Simulation summary

When the F-F pair (F off-centre on a vacant Mo site) in molybdenum (space group Im-3m, no. 229) (108-site cell, d = 2.20 Å (sites 2.73 Å apart), no host neighbours in common, CN(F–Mo) = 3 for each F) is calculated with RPBE on rescaled r²SCAN geometries (remark: the same calculation in r2SCAN missed its lab check on indium's pairs in Cu and Ag; may include binding to the vacancy beside F; the interaction reaches far, so further shells and periodic images may matter), the binding energy E<sub>b</sub> (positive values indicate an attractive interaction) is 1.434 eV.